Simulation summary

compound & system & theory & mean net Bader charge of Ca [e] & mean net Bader charge of Hf [e] & mean net Bader charge of Zr [e] & mean net Bader charge of O [e] \\
\hline
polar orthorhombic (Pca21) Hf0.5Zr0.5O2 with Ca on 3.12% of the cation sites and compensating vacancies on 1.56% of the O sites & (001) film at +1% biaxial strain, one quasi-random Zr16Hf15CaO63 cell & r2SCAN+rVV10 & 1.58 & 2.73 & 2.69 & -1.36 \\